Simulation summary

With HSE06 hybrid DFT, we obtain for Pb incorporated on the In sublattice (Pb<sub>In</sub>) in ZB InP (charge +1) an isotropic on-site force constant of Pb of 10.0 eV/Å².
With HSE06 hybrid DFT, we obtain for Pb incorporated on the Ga sublattice (Pb<sub>Ga</sub>) in wurtzite GaN (charge +1) (remark: from a small supercell, whose images affect the defect strongly) a smallest eigenvalue of the on-site force-constant matrix of Pb of 22.3 eV/Å², an intermediate principal on-site spring constant k<sub>mid</sub> of lead of 23.7 eV/Å² and a largest eigenvalue of the on-site force-constant matrix of Pb of 23.7 eV/Å².
Calculations on Pb incorporated on the Si sublattice (Pb<sub>Si</sub>) in 4H-SiC [P6<sub>3</sub>mc] (4H polytype, hexagonal (h) Si site, neutral) with r2SCAN meta-GGA yield a smallest eigenvalue of the on-site force-constant matrix of Pb of 23.5 eV/Å², an intermediate principal on-site spring constant k<sub>mid</sub> of lead of 24.1 eV/Å² and a largest eigenvalue of the on-site force-constant matrix of Pb of 24.1 eV/Å².